{"formula": "single Zn adatom at an A step (with a square microfacet) of Ru(0001)", "xc": "RPBE", "remark": "the same calculation in r2SCAN+rVV10 missed its lab check on metal adatoms", "adsorption energy at the step's foot, from the free atom (negative if bound) [eV]": -1.858}
{"formula": "single Ag adatom at an A step (with a square microfacet) of Re(0001)", "xc": "RPBE", "remark": "the same calculation in r2SCAN+rVV10 missed its lab check on metal adatoms", "adsorption energy at the step's foot, from the free atom (negative if bound) [eV]": -2.526}
{"formula": "single Mg adatom at an A step (with a square microfacet) of Zn(0001)", "xc": "r2SCAN+rVV10", "remark": "this method missed its lab check on metal adatoms", "adsorption energy at the step's foot, from the free atom (negative if bound) [eV]": -1.820}
{"formula": "single Zn adatom at an A step (with a square microfacet) of Ag(111)", "xc": "r2SCAN+rVV10", "remark": "this method missed its lab check on metal adatoms", "adsorption energy at the step's foot, from the free atom (negative if bound) [eV]": -1.679}
{"formula": "a single Hf adatom at a B step (with a triangular microfacet) of Cu(111)", "xc": "DFT-PBEsol", "remark": "the same calculation in r2SCAN+rVV10 missed its lab check on metal adatoms; the adatom is metastable, as it's lower once it enters or rearranges the surface", "adsorption energy at the step's foot, from the free atom (negative if bound) [eV]": -6.175}
{"formula": "stepped Au(100) surface with a single Bi adatom at a close-packed step", "xc": "RPBE", "remark": "the same calculation in r2SCAN+rVV10 missed its lab check on metal adatoms", "adsorption energy at the step's foot, from the free atom (negative if bound) [eV]": -2.733}
{"formula": "stepped Nb(110) surface with a single In adatom at a close-packed step", "xc": "RPBE", "remark": "the same calculation in r2SCAN+rVV10 missed its lab check on metal adatoms; the slab's magnetism may be an artefact", "adsorption energy at the step's foot, from the free atom (negative if bound) [eV]": -2.982}
{"formula": "single Mn adatom at an A step (with a square microfacet) of Al(111)", "xc": "RPBE", "remark": "the same calculation in r2SCAN+rVV10 missed its lab check on metal adatoms; the adatom is metastable, as it's lower once it enters or rearranges the surface", "adsorption energy at the step's foot, from the free atom (negative if bound) [eV]": -2.735}